Computed values

1. fluorinated α-Al2O3(0001) (15.3 bridging F/nm²) after adsorption of 5.8 HF/nm², 1.37 nm² slab cell: r2SCAN+rVV10 (remark: a rebuilt layer, which a real surface needn't reach; from a provisional projection) mean ICOHP for F-H pairs where the added F binds to 1 H -9.13 eV, mean F-H bond order (ICOBI) for added F bonded to 1 H 0.63